We ran GGA-PBEsol on Ti2TaAl9 (space group C2/m) and found that its average DOS within approximately ±0.4 eV of the Fermi level is 0.351 states/eV per atom.
When Zr2Si2TeSe (space group P4mm) is calculated with GGA-PBEsol, the average DOS within approximately ±0.4 eV of the Fermi level is 0.166 states/eV per atom.
When magnesium replacing platinum (MgPt) in Pt2B (space group P63/mmc) (1 in every 16 substituted) is calculated with LAK, the average DOS within approximately ±0.4 eV of the Fermi level is 0.381 states/eV per atom.
When Hf12Ga3SiC8 (space group C2/m) (middle pair) is calculated with r2SCAN meta-GGA, the average DOS within approximately ±0.4 eV of the Fermi level is 0.207 states/eV per atom and the pair interaction energy (negative = attractive) is -0.220 eV.
We ran r2SCAN meta-GGA on a neutral zirconium antisite on the iridium site (ZrIr) (4-fold site) in Zr2Ir3PtSi4 (space group P-4m2) (calculated in a cell of 40 atoms) and found that its average DOS within approximately ±0.4 eV of the Fermi level is 0.336 states/eV per atom.
We ran AM05 on Zr2Ti4MoN7 (space group C2/m) and found that its average DOS within approximately ±0.4 eV of the Fermi level is 0.432 states/eV per atom.
When the neutral iron vacancy (VFe) (4-fold site) in MgFe6P4 (space group P-6m2) (calculated in a cell of 33 atoms) is calculated with GGA-PBEsol (remark: doubtful: the average over energy may be far from the value at the Fermi level itself, and can even change the other way), the average DOS within approximately ±0.4 eV of the Fermi level is 0.991 states/eV per atom.
We ran HSE06 hybrid DFT on iridium replacing yttrium (IrY) in AlB2-type YB2 (1 in every 8 substituted) and found that its average DOS within approximately ±0.4 eV of the Fermi level is 0.151 states/eV per atom.